Calculated properties

r2SCAN+D4 gives PBr<sub>4</sub> in #166 an average volume per atom of 38 A^3/atom.